Calculated properties

- TaWCN [P-6m2]: r2SCAN meta-GGA heat of formation -0.6 eV/atom
- KScSe2, (11-20)-oriented film, ≈14-Å-thick layer, indices in the ordered crystal's lattice basis: HSE12 computed band gap 2.7 eV
- RhF3 [Fd-3m], Vac_Rh[0] center, fluorine-rich, 32 atoms/cell: DFT (PBEsol) E_form -2.7 eV
- MgScCu2 [P63/mmc], (10-10) surface, 7.6 Å thick film: r2SCAN meta-GGA computed band gap 0.0 eV
- FeN2 [Pnnm], Ni_Fe center, site fraction 1/8: r2SCAN meta-GGA lattice parameter a 3.815 Å, unit cell dimension b 4.601 Å, unit-cell parameter c 2.587 Å, mean dopant-site bond length (CN = 6) 1.992 Å, atomic volume change ΔΩ/Ω_0 0.661 %
- MoGeSi [P4/mmm], W_Mo center (next to 8 Ge and 2 Si), site fraction 1/8: PBEsol+DMFT highest long-lived on-site d-electron moment in the paramagnetic (PM) phase 0.050 Bohr magnetons, instantaneous d-shell moment (maximum over sites) 1.700 Bohr magnetons
- InGa5P2As4 [Pm]: B3LYP computed band gap 1.6 eV
- TeBr4 [P-1], Li_i[0] center, calculated in a cell of 30 atoms: DFT-LDA net spin magnetisation per cell 1 Bohr magnetons, maximum spin magnetic moment on a single atom 0.447 Bohr magnetons
- Rb4KF5 [I4/m], (1 0 0) surface, 8.8 Å thick film: r2SCAN meta-GGA ionization energy 5.8 eV
- CdHgS2 [P-4m2], (1 0 0) surface, 6.2 Å thick film: DFT-LDA CBM depth below vacuum 4.6 eV
- WCr4 [I4/m]: r²SCAN-L electronic density of states near the Fermi level (within about 0.4 eV) 0.751 states/eV per atom
- NiSe [R-3m], 2D slab, 3L: r2SCAN meta-GGA work function Φ 4.8 eV
- BaNiO3 [P63mc], Zr_Ba center, site fraction 1/6: PBEsol+DMFT highest long-lived on-site d-electron moment in the paramagnetic (PM) phase 0.715 Bohr magnetons, instantaneous d-shell moment (maximum over sites) 1.280 Bohr magnetons
- VCr8 [I4/mmm], (1 0 0) surface, 8.5 Å thick film: rMS-RPBEl (remark: doubtful: it includes the strain energy of another functional's geometry) surface energy σ 3.8 J/m^2
- Ta4W3Mo4 [C2/m], Vac_W[0] center (next to 4 Mo, 2 Ta and 2 W), calculated in a cell of 44 atoms: DFT (PBEsol) electronic density of states near the Fermi level (within about 0.4 eV) 0.630 states/eV per atom
- BaSr2Cu [R3m], K_Sr center (site 2 of 2), site fraction 1/14: MACE-MPA-0 (machine-learned potential) substitutional energy 0.7 eV